aqueous conversion of [Fe(C6H5O7)(H2O)3] (octahedral, sextet, ligand bound by 1 alcohol O and 2 carboxyl O, protonated at carboxyl O) to [Fe(C6H6O7)(OH)(H2O)2] (octahedral, sextet, ligand bound by 1 alcohol OH and 2 carboxyl O, protonated at carboxyl O and coordinated alcohol O), balanced by liquid water; ligand, in any protonation state: citrate
functional: ωB97M-V/SMD//B3LYP-D4 with 12 explicit outer waters and a learned potential's vibrations
remark: not checked against measurements; unsure by about 10 kJ/mol
ΔG°(25 °C): 13.0 kJ/mol